## tetragonal GaLaOSe2 (space group P4/nmm, #129)
HSE results
calculated smallest direct gap: 1.847 eV